Calculated properties

A substitutional C impurity at the O site in cassiterite (tin dioxide) (charge +3, spin 1/2, about C1 symmetry, nucleus: Sn with 6 O at 1.98 to 2.29 Å, 3.16 Å from the atom with the most spin) was studied in HSE06 (remark: this charge is never the stable one; a lower, rearranged state exists; the isotropic part lacks core polarization), where its A(¹¹⁹Sn) principal value (smallest in magnitude) equals -99.1 MHz, its intermediate-magnitude principal value of the ¹¹⁹Sn hyperfine tensor equals -100 MHz and its largest-magnitude ¹¹⁹Sn A-tensor principal component equals -120 MHz.